Calculated properties

Within DFT-r2SCAN, YTiCu3Pd3 [Pm] (remark: doubtful: the cell and its end members may not have kept one structure) is found to have an E_mix (ref. YTiPd6 and YTiCu6, both Pmm2) of -25.45 meV atom⁻¹.